{"compound": "InGaO3", "space_group": "R32, #155", "method": "PBEsol", "E_form [eV atom⁻¹]": -1.76}
{"compound": "In3Ga5Se8", "space_group": "Cm", "method": "PBE+D3(BJ)", "unit-cell edge length a [Å]": 19.69, "b-axis lattice constant [Å]": 3.868, "c-axis lattice parameter [Å]": 13.45, "calculated density [g cm⁻³]": 5.224, "average nearest-neighbour interatomic distance [Å]": 2.513, "β (conventional cell) [degrees]": 124.7}